InCl<sub>3</sub> (indium(III) chloride), yttrium dopant on an indium site in a sheet, substituted fraction x = 1/8
functional: mTASK
electron affinity: 3.13 eV

MgHN [Ama2], (110) surface, 7.0 Å film
functional: LAK
electron affinity: 2.38 eV

AgAlO<sub>2</sub> (silver aluminate) [Pna2<sub>1</sub>], (100) facet, 13.4 Å thick film
functional: GGA-PBEsol
electron affinity: 4.95 eV

Na2HgF4 [C2/m], (010) surface, 6.8 Å film
functional: HSE06
electron affinity: 3.58 eV